Calculated properties

Formula	Symmetry	Case	Method	Remark	Result
bridged organosilica glass (SiCOH) with 25% CH$_2$ and 75% O bridges (simulated as Si$_{32}$C$_{16}$O$_{48}$H$_{32}$)	-	one Kr atom, transition state at the bottleneck of one simulation cell, in a ring of 12 Si, 3 C and 9 O atoms, centered 1.58 Å from the nearest atom of the unperturbed glass, shortest contact Kr–H 2.45 Å	r²SCAN+rVV10	the glass is a bond-switching model	net Bader charge of the krypton atom 0.01 e; maximum displacement d$_{max}$ of any glass atom 1.05 Å; ΔE$_{strain}$ of the amorphous host 0.35 eV
(01$\bar{1}$2) surface of α-AlF$_3$ at its pentacoordinate site	-	reaction Al* + 3 F* + pyridine(g) → Al vacancy + AlF3(py)(g) (py = pyridine) at a top Al atom (originally bonded to 5 F), 1.92 nm² surface cell	ωB97M-V//r²SCAN+rVV10	not checked against measurements	overall reaction energy per atom removed 3.53 eV
ZnGaInO$_4$	P2/m, No. 10	vacancy on the O sublattice paired with Sn at the In position (VO–SnIn), ordered cations, In site: 6 O, ⟨d⟩ = 2.19 Å, O site: 1 Ga + 3 In, ⟨d⟩ = 2.15 Å, M = 0 μB (q = +3) and 1 μB (q = +2), metastable state for q = +2	HISS	one charge is never the lowest (negative U); the pair isn't bound at some charges; from an extrapolated curve; such values missed their lab check	Franck–Condon energy E$_{FC}$ in final charge state +2, from the ground-state geometry of initial charge state +3 1.06 eV
gas-phase DEA reaction TaCl$_5$(OH$_2$) + e⁻ → TaCl$_4$(OH$_2$) + Cl⁻	-	-	ωB97M-V//ωB97X-D3(BJ)	not checked against measurements	thermodynamic threshold (T = 0 K) -0.04 eV
Si4O5N2 on Si(001)	-	O atom (bonded to 2 Si at 1.59 to 1.76 Å with an angle of 162°; 2.2 Å from the defect's centre; 2.5 Å into the amorphous Si4O5N2 from the interface) at interstitial H (charge -1; 4.2 Å into the amorphous Si4O5N2 from the interface) in a stack	PBEsol ΔSCF on HSE06 geometries	atoms' shifts narrowly missed their lab check; one small model of the interface	O 1s binding energy shift relative to the average inside the defect-free amorphous Si$_4$O$_5$N$_2$ -1.67 eV; oxygen 1s chemical shift excluding final-state screening, referred to the average photoemission line inside the amorphous Si$_4$O$_5$N$_2$ film without the defect -1.24 eV; screening contribution to the O 1s binding-energy shift with respect to the average inside the a-Si$_4$O$_5$N$_2$ without the defect -0.43 eV
Ge-O bond cleavage in Ge(OH)$_3$-OH by HF in aqueous solution	-	plus 3 explicit H2O, etchant conc. 1 M, proceeding associatively	r²SCAN-D4/SMD//B3LYP-D4	this method missed its lab check	ΔG$_{RC}$ relative to isolated reactants (T = 25 °C) 15.2 kJ mol⁻¹; ΔG$_{TS1}$ vs. isolated reactants (Ge–F bond making plus 2 H transfers, T = 25 °C) 28.5 kJ mol⁻¹; G(first intermediate, adduct) − G(separated reactants) at 25 °C 6.5 kJ mol⁻¹; relative free energy at 25 °C of the adduct formed as the second intermediate, with the sum of the isolated reactants set to zero 1.1 kJ mol⁻¹; G(INT3, adduct) − G(separated reactants) at 25 °C -3.5 kJ mol⁻¹; ΔG(separated reactants → Ge-O cleavage TS3) at 25 °C 16.7 kJ mol⁻¹
diamond cubic Si	-	Mo interstitial (Mo$_{\mathrm{i}}$), under the most favourable growth conditions for the dopant, Δμ_Mo = -1.41 eV relative to the elemental phase	r²SCAN with HSE06 band edges	a lower state may be missing; not checked against measurements	energy of formation for net charge +2 with the electron chemical potential at the VBM 3.33 eV; energy of formation for net charge +1 with the electron chemical potential at the VBM 3.33 eV; energy of formation for net charge 0 with the electron chemical potential at the VBM 3.70 eV; energy of formation for net charge -1 with the electron chemical potential at the VBM 4.88 eV; energy of formation for net charge -2 with the electron chemical potential at the VBM 6.57 eV; energy of defect formation with the Fermi level at the gap centre 3.70 eV
180° ferroelectric domain wall lying in the (31$\bar{4}$0) plane of wurtzite AlN	-	an IDB* broken by a kink at every 3.5 cells, which steps forward by shifting these kinks along, with both directions across the polar axis strained by +3%	r²SCAN+rVV10	not checked against measurements	domain wall energy density 244.1 mJ/m²; energy barrier for domain-wall motion by one step, per unit area 106.5 mJ/m²; activationless field for motion of the whole domain wall at 0 K 21 MV/cm; polarization difference across the domain wall 241.7 μC/cm²
Nb	Im$\bar{3}$m, No. 229	71° mixed dislocations with b = 1/2⟨111⟩, Burgers vector b = 1/2⟨111⟩, line direction ξ = ⟨111⟩, glide on (110), dipole supercell, d$_{core}$–core = 23 Å	RPBE on PBEsol geometries	not checked against measurements	E/L (core + elastic) 0.592 eV/Å
Ta(110) surface	-	-	r²SCAN+rVV10	-	E$_{vac}$ − E$_F$ 4.99 eV
Cl atom adsorbed on bare RuO$_2$(110)	-	surface coverage 0.85 /nm²	rev-vdW-DF2	-	length of the shortest adsorbate-to-surface Cl-Ru bond 2.29 Å
pair of neutral Be and Au atoms in vacuum	-	lowest electronic state found, interaction energy divided by the bare nuclear Coulomb repulsion	scalar-relativistic r²SCAN	not checked against measurements	φ(r = 1.6 Å) -0.000229; φ(r = 1.8 Å) -0.000941
gaseous PtH2	-	name: platinum dihydride	binary-encounter-Bethe (BEB) theory on Hartree-Fock orbitals with an ωB97M-V threshold	not checked against measurements; Hartree-Fock's electronic state may differ from DFT's	total EI cross section (10 eV) 0.128 Å²; total EI cross section (12 eV) 0.507 Å²; total EI cross section (15 eV) 1.57 Å²; total EI cross section (20 eV) 3.37 Å²; total EI cross section (30 eV) 5.57 Å²; total EI cross section (50 eV) 7.16 Å²
Σ51 (772)[1-10] symmetric tilt grain boundary in bcc W	-	-	RPBE	not checked against measurements	ideal work of separation 4.24 J/m2
product-side complex on the gas-phase ligand-exchange pathway from Ga(CH$_3$)$_3$ + Al(CH$_3$)$_2$Cl to Ga(CH$_3$)$_2$Cl + Al(CH$_3$)$_3$	-	multiplicity: singlet	PBE0-D3(BJ)//ωB97X-D3(BJ)	not checked against measurements	enthalpy relative to the separated reactants at 298 K -74.5 kJ mol⁻¹
electron-impact ion-pair formation from gas-phase MoO$_2$Cl$_2$ giving MoOCl$_2$⁺ and O⁻	-	-	ωB97M-V//ωB97X-D3(BJ)	not checked against measurements; unsure, as CCSD(T) disagrees	thermodynamic threshold (T = 0 K) 13.62 eV
non-crystalline In–Ga–Zn oxide with [In]:[Ga]:[Zn] = 4:2:3	-	O atom (bonded to 3 In and 1 Ga; 3.70 Å from the defect) at an O vacancy (charge 0; the missing O was bonded to 2 In and 2 Zn; nearest metals In at 2.1 Å, Zn at 2.1 Å, Zn at 2.6 Å, In at 3.2 Å and In at 3.5 Å)	HSE06 on r²SCAN geometries	such values missed their lab check; a learned potential made the glass; it may ionize in a larger cell; includes a lasting rearrangement of the glass; the sign means little, as η is near 1	C_Q(¹⁷O) -2.29 MHz
baddeleyite-type HfO$_2$	-	Cu interstitial (Cu$_{\mathrm{i}}$), charge 0, spin 1/2, about C1 symmetry, nucleus: Hf with 7 O at 2.04 to 2.29 Å, 4.29 Å from the atom with the most spin	HSE	hardly checked against measurements for such a metal; this charge is never the stable one; the orbital term is left out, and may be large; the isotropic part lacks core polarization	A$_{iso}$(¹⁷⁷Hf) 42.1 MHz; ¹⁷⁷Hf anisotropic hyperfine parameter b (A∥ = a + 2b) 1.20 MHz
bixbyite In$_2$O$_3$	Ia$\bar{3}$, No. 206	Na at the In position (NaIn), charge 0, on the In site with 6 O at 2.13 to 2.23 Å, atom: Na with 6 O at 2.22 to 2.31 Å, part of the defect	r²SCAN ΔSCF	such values missed their lab check, which had only other elements	Na 1s core-level shift with respect to Na_In in the -2 charge state 0.64 eV; Na 1s initial-state CLS vs. Na_In (q = -2) 0.68 eV; final-state relaxation contribution to the Na 1s BE shift (reference: Na on the In sublattice at charge -2) -0.04 eV
non-crystalline In–Ga–Zn oxide with [In]:[Ga]:[Zn] = 1:2:1	-	In atom (bonded to 6 O; 3.21 Å from the defect) at interstitial H (charge -1; as H on metal; nearest metals In at 1.8 Å, In at 2.6 Å, In at 3.2 Å, In at 3.4 Å and Ga at 3.4 Å)	HSE06 on r²SCAN geometries	such values missed their lab check, which had only other elements; a learned potential made the glass; usually not the lowest form at this charge; the sign means little, as η is near 1	¹¹⁵In nuclear quadrupole coupling constant (C_Q) 195 MHz
amorphous SiO$_2$ surface bearing 4.1 OH groups per nm²	-	reaction [CH3O3S]* + Mo(CO)6 → [CH3O3S]Mo(CO)5* + CO at a full inhibitor layer of methanesulfonic acid (bound by MeSO3H + OH* → CH3SO3* + H2O; 3.4 per nm²), less one molecule per cell,, 1.45 nm² supercell	r²SCAN+rVV10	one patch of a glass that a learned potential made; the slab has a lower form	net Bader charge of the reacting O atom at the TS -1.39 e; net Bader charge of the reacting Mo atom at the TS 1.43 e; net Bader charge of the reacting C atom at the TS 1.18 e
reaction of ZnCl$_2$ with Si$_2$H$_6$ to form Zn(SiH$_3$)Cl and SiH$_3$Cl in the gas phase	-	-	transition-state theory with Eckart tunneling on CCSD(T)//ωB97X-D3(BJ)	not checked against measurements; its basis overbinds saddles with such heavy atoms, so the barrier is probably too low	log₁₀ of the rate coefficient in cm³ molecule⁻¹ s⁻¹ at 100 °C in the high-pressure limit -30.9; log₁₀ of the rate coefficient in cm³ molecule⁻¹ s⁻¹ at 200 °C in the high-pressure limit -27.2; log₁₀ of the rate coefficient in cm³ molecule⁻¹ s⁻¹ at 300 °C in the high-pressure limit -24.7; log₁₀ of the rate coefficient in cm³ molecule⁻¹ s⁻¹ at 400 °C in the high-pressure limit -22.9
electron-capture-induced dissociation of vapor-phase Se(SH) into SH and Se⁻	-	-	PBE0-D3(BJ)//ωB97X-D3(BJ)	not checked against measurements	thermodynamic threshold (T = 0 K) 0.84 eV
GaN (wurtzite), Sc content 50% of cation sites	-	(0001) film, biaxial strain ε = +1%, one Ga$_{24}$Sc$_{24}$N$_{48}$ quasirandom cell, no domain walls	DFT-LDA	the same calculation in r2SCAN+rVV10 missed its lab check	d33,f (clamped film, out-of-plane) 28.69 pm/V
gas-phase reaction Al(CH3CH(CH3)O)(CH3)2 + cyclo[OSiH2OSiH2OSiH2] → Al(OSiH2OSiH2OSiH2OCH(CH3)2)(CH3)2	-	second reactant: a molecular model of a siloxane ring of three Si; surface modeled: silica	transition-state theory with Eckart tunneling on ωB97M-V//ωB97X-D3(BJ)	not checked against measurements; overstated, as the saddle lies below the reactants	log₁₀ of the rate coefficient in cm³ molecule⁻¹ s⁻¹ at 100 °C in the high-pressure limit -9.6; log₁₀ of the rate coefficient in cm³ molecule⁻¹ s⁻¹ at 200 °C in the high-pressure limit -9.5; log₁₀ of the rate coefficient in cm³ molecule⁻¹ s⁻¹ at 300 °C in the high-pressure limit -9.8; log₁₀ of the rate coefficient in cm³ molecule⁻¹ s⁻¹ at 400 °C in the high-pressure limit -10.5
interstitial carbon impurity just beneath the (100) face of palladium	-	1.6 carbon atoms per nm², in the most stable of the sites lying 2.15 to 4.3 Å under the surface	BEEF-vdW on rescaled rev-vdW-DF2 geometries	the same calculation in rev-vdW-DF2 missed its lab check on pure metals	E$_{abs}$ (C reference: CH$_4$(g) − 2 H$_2$(g), exothermic if < 0) 1.61 eV; energy relative to the C adatom 0.49 eV
a-Si$_3$N$_4$ with an areal density of 4.3 per nm² for NH$_2$ and 4.3 per nm² for NH	-	reaction NH2* + phenol → OPh* + NH3, 1.16 nm² surface unit cell, gas-phase pressure of 10 Pa	transition-state theory on optB88-vdW//r²SCAN+rVV10	not checked against measurements; its edge-sharing tetrahedra may be unusually reactive; one patch of a glass that a learned potential made; the slab has a lower form; with estimated vibrations	Arrhenius activation energy for desorption of the gaseous product at 250 °C 0.48 eV; log10 k$_{des}$ (k$_{des}$ in s⁻¹) for the gaseous product at 250 °C 11.6
elementary step *H$_2$O + *O → 2 *OH over Co(0001)	-	-	harmonic transition-state theory on RPBE//rev-vdW-DF2	-	log10(k$_{rev}$/s⁻¹) at 300 °C, per site at unit coverages 9.0
the gas-phase addition MoO2Cl2 + NH3 → Mo(NH2O)(OH)Cl2	-	-	CCSD(T)//ωB97X-D3(BJ)	not checked against measurements	reaction enthalpy ΔH$_r$ (298 K) 225.2 kJ mol⁻¹
Au	Fm$\bar{3}$m, No. 225	freestanding nanowire (growth direction [100], diameter 0.87 nm), 14 atoms/cell, 300 K, I ∥ wire axis	RPBE on rescaled r²SCAN geometries	not checked against measurements; partly reconstructed from the ideal cut	conductance in the ballistic limit 7.92 G₀; ballistic Landauer conductance per cross-sectional area G/A 0.995 ×10¹⁵ S/m²; ballistic conductance per area normalized to the bulk value 1.19; σ/σ$_{bulk}$ (same constant τ) 0.984
the gas-phase dissociative electron attachment e⁻ + CH2FCHF → CHF=CHF + H⁻	-	parent molecule: 1,2-difluoroethyl radical	ωB97M-V//ωB97X-D3(BJ)	not checked against measurements	thermodynamic threshold (T = 0 K) 0.86 eV
bare Ru(0001)	-	ordered monolayer of the phosphonic acid C10H6F17O3P (R-PO(OH)2 → RPO3* + H2, R = 1H,1H,2H,2H-perfluorodecyl), 3.17 molecules per nm², 2 per cell	rev-vdW-DF2	this kind of calculation missed its lab check	adlayer thickness from the outermost atom of the uncoated surface to that of the adsorbates, disregarding hydrogen 14.4 Å